Computed values

## amorphous SiO2 with an areal OH density of 4.1 groups/nm², reaction O-H* + Si(OEt)4 → O-Si(OEt)3* + EtOH (first ligand exchange), surface cell area 1.45 nm²
r2SCAN+rVV10 results
remark: one patch of a glass that a learned potential made
d(Si-O) of the new bond, product: 1.61 angstrom

## gaseous SnCl2(AsH3), name: (arsine)dichlorotin
ωB97M-V without VV10//ωB97X-D3(BJ) results
remark: not checked against measurements
electronic contribution to the mean static polarizability: 16.1 Å³